First-principles data

MACE-MPA-0 (machine-learned potential) gives N substituting for O (next to 4 Y) in LaYO3 [P-3m1] (1 in 18) an energy of substitution of 4.8 eV.
DFT-PBEsol gives the (11-20) surface of Al2PAs [R3m] (9.9 Å film) a mean nearest-neighbor separation of 2.378 Å, a film thickness (nucleus to nucleus) of 8.521 Å and a minimum atomic pair distance r_min of 2.314 Å.
optB88-vdW gives a two-dimensional structure of 2H-tungsten telluride (2 ML) a cleavage energy of 0.4 J/m2.
rev-vdW-DF2 predicts that a neutral Zr-on-Ta antisite defect (Zr_Ta) in zirconium tantalum carbide (ZrTaC2) [No. 123] (32 atoms per supercell) has a density of states N(E) averaged over approximately E_F ± 0.4 eV of 0.256 states/eV per atom.
DFT-PBE gives a (0001) slab of Ni2In3 intermetallic [No. 164] (21.5-Å-thick slab) a mean nearest-neighbor separation of 2.661 Å, a film thickness (nucleus to nucleus) of 19.87 Å and a minimum atomic pair distance r_min of 2.636 Å.
SevenNet-0 (machine-learned potential) predicts that manganese aluminum arsenide (Mn2AlAs) [No. 4] has a compression modulus of 107 GPa.
revPBE predicts that a (11-20)-oriented O3-LiMoO2 surface (5.5-Å-thick slab) (remark: doubtful: the gap is so narrow that the bands may be crossed or inverted) has a computed minimum direct energy gap of 0.147 eV.
DFT (LDA) predicts that Ba4Nb2O9 [P63/m] (remark: doubtful: it includes the strain energy of another functional's geometry) has an E_form of -3.3 eV per atom.
MS2 gives a neutral missing Ge atom (v_Ge) in phenacite-type germanium(IV) nitride (28 atoms per supercell) a net spin magnetisation per cell of 4 Bohr magnetons and a largest local magnetic moment (spin contribution) of 0.620 Bohr magnetons.
PET-OMAD-S (machine-learned potential) gives luzonite-type AlGa3As4 a largest normal-mode wavenumber at the simulation cell's Brillouin-zone center of 343.9 cm^-1 and a mixing energy relative to GaAs and AlAs in the F-43m structure of 3.337 meV per atom.
DFT (LDA) gives a neutral Cr-on-Ti antisite defect (Cr_Ti) (site 2 of 2) in titanium chromium nitride (Ti3CrN4) [No. 123] (32 atoms per supercell, pure elements as reference) (remark: doubtful: it includes the strain energy of another functional's geometry) a formation enthalpy of 3.1 eV.
DFT-r2SCAN predicts that a (110) slab of calcium hexaboride (CaB6) [No. 221] (8.8-Å-thick slab) has a mean nearest-neighbor separation of 1.851 Å, a film thickness (nucleus to nucleus) of 7.560 Å and a minimum atomic pair distance r_min of 1.636 Å.
PBE+D3(BJ) gives a two-dimensional structure of indium monotelluride (InTe) [No. 187] (2 ML) an ionisation energy of 5.0 eV.
DFT-PBEsol gives a (100)-oriented Zn3S2Se surface [No. 44] (5.8-Å-thick slab) an ionisation energy of 5.9 eV.
PET-OMat-S (machine-learned potential) gives Pd3Au2Ag intermetallic [No. 38] a compression modulus of 142 GPa.
r2SCAN+D3(BJ) gives Hf4TaS6Te4 [No. 164] a density of states N(E) averaged over approximately E_F ± 0.4 eV of 0.329 states/eV per atom.
PET-OMat-S (machine-learned potential) gives a neutral missing Al atom (v_Al) (site 1 of 2) in gallium aluminum antimonide (Ga2AlSb3) [No. 156] (36 atoms per supercell, pure elements as reference) a formation enthalpy of 2.2 eV.
DFT-PBE gives a (100)-oriented Ta2AsP surface [No. 44] (10.1-Å-thick slab) (remark: doubtful: it includes the strain energy of another functional's geometry) a surface energy per unit area of 2.4 J/m2.
DFT-PBEsol gives a (11-20) slab of CoPtNi intermetallic [No. 156] (6.5-Å-thick slab) a surface energy per unit area of 2.4 J/m2.
revPBE gives a (010) slab of scandium gallium nitride (Sc2GaN3) [No. 71] (6.7-Å-thick slab) an electron affinity χ of 3.0 eV.
PBE+D3(BJ) gives a (11-20) film of Sr2NF (about 8 Å thick ({110} on the underlying cubic axes), with Br for the outermost F) an electron affinity χ of 1.9 eV.
WC predicts that a (11-20) slab of ZnAl intermetallic [No. 166] (5.7-Å-thick slab) (remark: doubtful: the k-mesh, or the interpolation on it, may be too coarse) has a density of states N(E) averaged over approximately E_F ± 0.2 eV of 0.322 states/eV per atom.
DFT (LDA) gives the (11-20) surface of NbW2CN2 [P-6m2] (5.8 Å film) a mean nearest-neighbor separation of 2.079 Å, a film thickness (nucleus to nucleus) of 4.199 Å and a minimum atomic pair distance r_min of 2.019 Å.
DFT-PBEsol predicts that As substituting for Si (site 2 of 7) in Pt8GeSi7 [Pm] (14.3% As) has a lattice parameter along the a axis of 5.948 Å, a b of 3.618 Å, a lattice constant c of 11.42 Å, an average of the 8 shortest interatomic distances from the doping site of 2.726 Å and a per-atom volume change ΔV/V_0 of 2.025 %.
DFT-PBE predicts that Co2Cu intermetallic [No. 12] has a volume per atom of 11 Å³/atom.
DFT-r2SCAN predicts that a (11-20)-oriented Be3ZnS2Te2 surface [No. 160] (5.8-Å-thick slab) has a surface energy per unit area of 0.4 J/m2.
DFT-PBE predicts that a neutral B vacancy in Ta3B2 [P4/mbm] (30-atom cell) has a density of states N(E) averaged over approximately E_F ± 0.4 eV of 0.365 states/eV per atom.
PBE+rVV10L predicts that a (100) slab of AuCu2Sn intermetallic [No. 40] (4.3-Å-thick slab) has a density of states N(E) averaged over approximately E_F ± 0.2 eV of 0.401 states/eV per atom.
PET-OMat-S (machine-learned potential) predicts that cobalt ruthenium nickel silicide (CoRuNi3Si10) [No. 44] has a volume per atom of 14 Å³/atom.
DFT-PBEsol gives the (010) surface of Hf3TiN2 [Amm2] (15.0 Å film) a vacuum work function of 3.6 eV.
PW91 gives a (10-10) slab of chromium tantalum carbide (CrTaC2) [No. 166] (4.4-Å-thick slab) a density of states N(E) averaged over approximately E_F ± 0.2 eV of 0.441 states/eV per atom, a spin polarization P close to the Fermi level of 19.30 % and a largest local magnetic moment (spin contribution) of 2.038 Bohr magnetons.
DFT-PBE gives a (001) slab of sanmartinite (zinc tungstate) (5.0-Å-thick slab) an electron affinity χ of 4.0 eV.